First-principles data

Task: estimate the r2SCAN+rVV10 result for CoSi(110) (P213) grown on Ru(10-10) (P63/mmc), coincidence cell 2.
Answer: work of separation per unit area 4.46 J m⁻², minimum distance across the interface d_min 2.29 Å and contact potential difference (CPD) 0.228 eV

Q: What does r2SCAN+rVV10 give for P21/c La2Si2O7(001) on P42/mnm TiO2(101)?
A: The work of separation per unit area is 1.65 J m⁻², the minimum distance across the interface d_min is 1.95 Å and the interface dipole Δ is -1.03 eV.

Task: estimate the r2SCAN+rVV10 result for Fd-3m LaNi2(110) on Ia-3 Y2O3(110) (remark: this method failed a lab check: work of separation).
Answer: work of separation per unit area 1.52 J m⁻²

Task: estimate the r2SCAN+rVV10 result for LuPd(110) (Pm-3m) grown on Co2MnSi(110) (Fm-3m).
Answer: work of separation per unit area 2.98 J m⁻², minimum distance across the interface d_min 2.48 Å and contact potential difference (CPD) -1.29 eV

Q: What does r2SCAN+rVV10 with HSE06 band edges give for WSe2(0001) (P63/mmc) covered by TiS2(0001) (P-3m1), coincidence cell 2?
A: The valence band step from WSe2 to TiS2 is -0.0752 eV and the conduction band step from WSe2 to TiS2 is -0.876 eV.

Task: estimate the r2SCAN+rVV10 result for P4/mmm MnPt(001) on Pnnm CrB4(101).
Answer: work of separation per unit area 3.55 J m⁻², minimum distance across the interface d_min 2.17 Å and contact potential difference (CPD) -0.620 eV

Q: What does r2SCAN+rVV10 with HSE06 band edges give for BaS(100) (Fm-3m) covered by Sc2S3(111) (Fddd)?
A: The valence band step from BaS to Sc2S3 is -0.289 eV and the conduction band step from BaS to Sc2S3 is -1.42 eV.

Task: estimate the r2SCAN+rVV10 result for ZrO2(111) (P21/c) grown on InGaAs2(100) (P-4m2) [zincblende (110)].
Answer: work of separation per unit area 0.740 J m⁻², minimum distance across the interface d_min 1.92 Å and interface dipole Δ -0.170 eV

Task: estimate the r2SCAN+rVV10 with HSE06 band edges result for CdS(110) (F-43m) covered by ScTaO4(110) (P2/c).
Answer: valence band step from CdS to ScTaO4 -1.80 eV and conduction band step from CdS to ScTaO4 1.88 eV

Task: estimate the r2SCAN+rVV10 result for a vertical BiTeBr/In2Se3-oct heterostructure of monolayers.
Answer: binding energy per unit area 10.7 meV Å⁻², interlayer spacing 3.42 Å and interface dipole Δ -0.0494 eV

Task: estimate the DFT (r2SCAN) result for the (11-20) surface of MnFeGa (P63/mmc).
Answer: E_vac − EF 4.7 eV

Task: estimate the r2SCAN+rVV10 result for CsH(100) (Fm-3m) grown on BiVO4(010) (C2/c).
Answer: work of separation per unit area 0.500 J m⁻², minimum distance across the interface d_min 1.89 Å and interface dipole Δ -1.90 eV

Task: estimate the DFT (r2SCAN) result for the a-Al2O3/Pt3Sr interface (remark: a learned potential made the glass).
Answer: vacuum work function of the electrode cleaved from the insulator 2.42 eV and unrelaxed W_sep 1.79 J m⁻²

Q: What does r2SCAN+rVV10 with HSE06 band edges give for Pm-3m SrTiO3(100) on P42/m PdS(001), fit 3?
A: The valence band step from PdS to SrTiO3 is -2.16 eV and the conduction band step from PdS to SrTiO3 is 0.293 eV.

Q: What does r2SCAN+rVV10 give for B6As(01-12) (R-3m) grown on MoTe2(0001) (P63/mmc), coincidence cell 2?
A: The work of separation per unit area is 0.455 J m⁻², the minimum distance across the interface d_min is 2.43 Å and the interface dipole Δ is 0.0105 eV.

Q: What does r2SCAN+rVV10 with HSE06 band edges give for Ag(111) on top of LaScO3(100)?
A: The electron barrier height is 2.45 eV.

Q: What does r2SCAN+rVV10 with HSE06 band edges give for LuVO4(100) (I41/amd) contacted by Pt(110) (Fm-3m) (remark: this method failed a lab check: a barrier's change between two metals on one substrate)?
A: The electron barrier height is 0.896 eV and the hole barrier height is 3.53 eV.

Q: What does r2SCAN+rVV10 with HSE06 band edges give for Fm-3m KCl(100) on Pm-3m BaZrO3(110), fit 2?
A: The valence band step from BaZrO3 to KCl is -1.03 eV and the conduction band step from BaZrO3 to KCl is 0.886 eV.

Task: estimate the r2SCAN+rVV10 with HSE06 band edges result for LaGaO3(100) (Pnma) covered by Si(110) (Fd-3m), coincidence cell 2.
Answer: valence band step from LaGaO3 to Si 4.24 eV and conduction band step from LaGaO3 to Si -0.153 eV

Task: estimate the DFT (r2SCAN) result for an a-Al0.7Sn0.3ON0.43/GaN gate stack (remark: a learned potential made the glass).
Answer: density of the insulating layer 4.19 g/cm³ and electronic contribution to the insulator's dielectric constant 3.88

Q: What does r2SCAN+rVV10 give for Au(100) (Fm-3m) grown on BaSe(100) (Fm-3m) (remark: this method failed a lab check: work of separation)?
A: The work of separation per unit area is 0.954 J m⁻².

Task: estimate the r2SCAN+rVV10 result for C(0001) (P63/mmc) grown on ScTaO4(010) (P2/c).
Answer: minimum distance across the interface d_min 2.98 Å and interface dipole Δ -0.305 eV

Q: What does r2SCAN with HSE06 band edges give for the Re/AlGaSb2(001) interface (remark: this method failed a lab check: a barrier's change between two contacts on one III–V crystal; this method failed a lab check: a barrier's change between two nitrides or other such compounds on Si or Ge)?
A: The electron barrier height is 0.497 eV and the hole barrier height is 0.351 eV.

Task: estimate the r2SCAN+rVV10 with HSE06 band edges result for SnSe(100) (Pnma) covered by Sr4P2O(101) (I4/mmm).
Answer: valence band step from SnSe to Sr4P2O -0.0961 eV and conduction band step from SnSe to Sr4P2O 0.827 eV